LDA run on InAl3N2Sb2 (Cm, monoclinic) finished: D(E) averaged from about 0.2 eV below to about 0.2 eV above E_F = 0.239 states/eV per atom
PBEsol run on Zr2SiN (R-3m, rhombohedral) finished: D(E) averaged from about 0.2 eV below to about 0.2 eV above E_F = 0.478 states/eV per atom, Fermi-surface average of v_F = 5.473 10⁵ m/s, polycrystalline shear modulus in the Voigt-Reuss-Hill approximation = 51.17 GPa, modulus of elasticity (Hill average) = 139.3 GPa, C11 = 231.8 GPa, C12 = 114.3 GPa
PBEsol+SOC run on Mg3Y2Lu (P4/mmm, tetragonal) finished: D(E) averaged from about 0.2 eV below to about 0.2 eV above E_F = 1.233 states/eV per atom
optB88-vdW run on PdAg5 (Cmmm, orthorhombic), (100) biaxial strain, ε_∥ = +2.4%, ε_⊥ = 0 finished: D(E) averaged from about 0.2 eV below to about 0.2 eV above E_F = 0.264 states/eV per atom
LDA run on HgSbP (Cm), +0.8% uniaxial strain along [010] finished: D(E) averaged from about 0.2 eV below to about 0.2 eV above E_F = 0.150 states/eV per atom
PBEsol run on full-Heusler VRu2Si, P = 2.5 GPa (remark: not the ground state) finished: D(E) averaged from about 0.2 eV below to about 0.2 eV above E_F = 0.833 states/eV per atom, Fermi-surface average of v_F = 2.052 10⁵ m/s, spin polarization around the Fermi energy = 68.70 %, highest spin magnetic moment among all atomic sites = 0.768 μB
PBEsol run on Nb4AlGeC2 (P-6m2, hexagonal) finished: D(E) averaged from about 0.2 eV below to about 0.2 eV above E_F = 0.374 states/eV per atom, polycrystalline shear modulus in the Voigt-Reuss-Hill approximation = 108.5 GPa, modulus of elasticity (Hill average) = 274.0 GPa, C11 = 306.9 GPa, C12 = 115.7 GPa, C13 = 151.6 GPa
r²SCAN run on TaReMoP3 (Cm, monoclinic) finished: D(E) averaged from about 0.2 eV below to about 0.2 eV above E_F = 0.392 states/eV per atom, direction-averaged Drude plasma frequency = 4.363 eV, orientationally averaged ρλ figure of merit = 13.94 10⁻¹⁶ Ω m²
PBEsol run on HfNbN2 (Pmm2, orthorhombic) finished: D(E) averaged from about 0.2 eV below to about 0.2 eV above E_F = 0.533 states/eV per atom, Fermi-surface average of v_F = 3.397 10⁵ m/s, polycrystalline shear modulus in the Voigt-Reuss-Hill approximation = 182.6 GPa, modulus of elasticity (Hill average) = 452.9 GPa, direction-averaged Drude plasma frequency = 4.129 eV, orientationally averaged ρλ figure of merit = 11.29 10⁻¹⁶ Ω m²
HSE06 run on Sr2NiCuAs2 (P-6m2, hexagonal), in the unit cell of Sr2NiCuP2 finished: D(E) averaged from about 0.2 eV below to about 0.2 eV above E_F = 0.174 states/eV per atom
TM run on Zr3PtNi2Zn3 (P-62m) finished: D(E) averaged from about 0.2 eV below to about 0.2 eV above E_F = 0.705 states/eV per atom
N12-SX run on Cu2As (P4/nmm, tetragonal) finished: D(E) averaged from about 0.2 eV below to about 0.2 eV above E_F = 0.261 states/eV per atom